DFT results

crystal  space group  theory  formation energy [eV per atom]
Ruddlesden-Popper Ba3S7Zr2  P42/mnm, #136  vdW-DF3-opt2  -2.02